{"formula": "SiF3N(CH3)2* dissociation into SiF2N(CH3)2* and F* on the Si-terminated C49-TiSi2(021) surface (a < c < b)", "xc": "rev-vdW-DF2", "remark": "DFT didn't follow the whole path", "Si-F distance in the transition state (breaking bond) [Å]": 1.63, "magnitude of the transition state's imaginary frequency (rigid slab) [cm-1]": 83, "net Bader charge on the adsorbate in the transition state [e]": -0.32, "zero-point correction to the forward barrier [eV]": 0.00}